Simulation summary

Calculations on F6MoV (Fm-3m) with derived from the filling of voids (a learned potential's choice of filling) yield a capacity on filling it with K of 89 mAh/g. Calculations on CaVF6 (Fm-3m) (element: K) with derived from the filling of voids (a learned potential's choice of filling) yield a capacity on filling it with K of 110 mAh/g. With derived from the filling of voids (a learned potential's choice of filling), we obtain for K2Fe2Cr3O9 (P-3m1) (element: K) a capacity on filling it with K of 51 mAh/g.